Formula  Symmetry  Functional  Volume [Å³ per atom]
Bi4 Cd3 Zn1 Zr4  I4mm, #107  BEEF-vdW  26
Ag4 Cl5 Li1  I4/m, #87  HSE06  21
Au2 Ga1 Mg1 Zn1  P3m1, #156  r²SCAN  18
BeCd4Se5  I-4  PET-OMat-S+D3(BJ) (machine-learned potential)  26